Simulation summary

crystal, symmetry, system, functional, remark, electron affinity (EA) [eV]
monoclinic Hf2SnS6, C2/m, "two-dimensional (2D) nanosheet, 1 layer", PW91, -, 5.58
wolframite-type ScTaO4 (001), -, 7.7 Å film, RPBE, -, 3.19
Al2TeSe, R3m, "sheet, 2 layers", r2SCAN+rVV10, doubtful, 3.66
monoclinic Hf3ZrSSe7, Cm, "two-dimensional (2D) nanosheet, 2 layers", HSE06@PBE, -, 4.79
tetragonal Li2ScInO4 (100), I-4m2, 8.5 Å film, PBE, -, 2.64
CdSnSb2, R3m, "(11-20) surface, 4.6 Å film", PBE, -, 4.17
tetragonal BaCu2S2 (100), -, 7.7 Å film, PBEsol, -, 3.33
Bi2Te3, -, two-dimensional (2D) nanosheet, PBE, -, 4.50